Calculated properties

Compound; Space group; Method; Remark; Bulk modulus K [GPa]
RhY3Mg3Si2; P-62m; PET-OMat-S (machine-learned potential); -; 74
CdBaO2; R-3m; DFT-PBEsol; -; 101
I4BrCl; C2; PET-OMat-S+D3(BJ) (machine-learned potential); doubtful: it relaxed to a cell whose proportions differ from the given one's by over 8%; 9
AgRhSnS4; Imma; PET-OMAD-S (machine-learned potential); -; 87
YRhC2; Amm2; MACE-MPA-0 (machine-learned potential); -; 158
Hg3MgSTe3; Amm2; DFT-PBEsol; -; 43
Al4P2AsSb; I-4; DFT-r2SCAN; -; 77
PbMgP2; I-42d; DFT-r2SCAN; -; 55
Cd4MgS3Te2; R3m; MACE-MPA-0 (machine-learned potential); -; 41
InSc2N3; Immm; DFT-PBEsol; -; 200
TiVSi2; Pmn21; DFT-PBEsol; -; 172
Sc2IrPd; P4/mmm; MACE-MPA-0 (machine-learned potential); -; 131
GaIn3NAs3; P3m1; DFT-PBEsol; -; 67
SnMoS2Se2; P3m1; rVV10; -; 40
Sr2RuZnO6; C2/m; MACE-MPA-0 (machine-learned potential); -; 125
HgCd2Mg3S6; P3m1; DFT-PBEsol; -; 59
Cs3SO4F; P-43m; DFT-PBEsol; -; 26
GaPt5; C2/m; MACE-MPA-0 (machine-learned potential); -; 221
ScLi2RbSb2; P-3m1; DFT-PBEsol; -; 29
AlGa2AgGd; I-4m2; DFT-r2SCAN; -; 89
BaNiGa; P63/mmc; MACE-MPA-0 (machine-learned potential); -; 38
CaSr2BaSe3S; Pm; DFT-PBEsol; -; 47
Ga2MgTe4; I-4; PET-OMat-S (machine-learned potential); -; 25
CdHgSTe; Pmm2; DFT-HSE06; -; 48